Computed values

Co2Ti3W(PO4)6 (space group R3); r2SCAN+U; m_e*[001]: 26 m₀
SrEu2V2O8 (space group R-3m); r2SCAN meta-GGA; electron effective mass in the ab plane: 2.6 m₀; m_e*[001]: 2.0 m₀
Tl2TiS4 (space group Pbca); r2SCAN+rVV10; conduction-band effective mass along a: 2.4 m₀; b-axis electron effective mass: 2.8 m₀; m_e*[001]: 5.5 m₀
KMgNiIO6 (space group P312); r2SCAN meta-GGA; electron effective mass in the ab plane: 0.67 m₀; m_e*[001]: 1.0 m₀
chalcopyrite ZnGeN2; r2SCAN meta-GGA; electron effective mass in the ab plane: 0.20 m₀; m_e*[001]: 0.19 m₀
SrCrF5 (space group P21/c); r2SCAN+U; m_e*[001]: 0.85 m₀; b-axis electron effective mass: 47 m₀
LaTmS3 (space group P2_1/m); r2SCAN meta-GGA; b-axis electron effective mass: 0.38 m₀; electron effective mass in a direction tilted 5 degrees from the c axis: 0.56 m₀; electron effective mass m* along a direction tilted 5° from the reciprocal axis a*: 0.61 m₀
CsKSnSe2S (space group C2/m); r2SCAN+rVV10; electron effective mass in a direction tilted 17 degrees from the c axis: 0.50 m₀; b-axis electron effective mass: 0.51 m₀; electron effective mass m* along a direction tilted 17° from the reciprocal axis a*: 0.85 m₀
BaSn4(PO4)6 (space group R-3); r2SCAN meta-GGA; electron effective mass in the ab plane: 0.59 m₀; m_e*[001]: 0.51 m₀
CrTiV2O6 (space group R3); r2SCAN+U; electron effective mass in the ab plane: 16 m₀
Li3LaSm2Se6 (space group C2/m); r2SCAN meta-GGA; b-axis electron effective mass: 0.46 m₀; m_e* (9° from [100]): 0.47 m₀; electron effective mass at 9° from the normal to the ab plane: 0.52 m₀
C5H7Br3N2 (space group P2_1/c); r2SCAN+rVV10; electron effective mass along a direction 19° from [101]: 4.1 m₀; b-axis electron effective mass: 6.7 m₀; m_e* (28° from [100]): 7.9 m₀
SrMo2O5(SeO3)2 (space group P-1); r2SCAN+rVV10; electron effective mass at 5° from the b axis: 2.7 m₀; electron effective mass along a direction 18° from [101]: 22 m₀; electron effective mass along a direction 18° from [10−1]: 29 m₀
FrMnGaF6 (space group Imma); r2SCAN+U; conduction-band effective mass along a: 0.46 m₀; b-axis electron effective mass: 0.48 m₀; m_e*[001]: 0.48 m₀
TlCr(SO4)2 (space group P-3); r2SCAN+U; electron effective mass in the ab plane: 24 m₀; m_e*[001]: 40 m₀
KCuRe2O8 (space group P-3); r2SCAN meta-GGA; electron effective mass in the ab plane: 3.2 m₀; m_e*[001]: 4.0 m₀
Li2CaNpBr8 (space group P-1); r2SCAN+rVV10; electron effective mass in a direction tilted 2 degrees from the c axis: 4.8 m₀; electron effective mass along a direction 16° from [1−10]: 30 m₀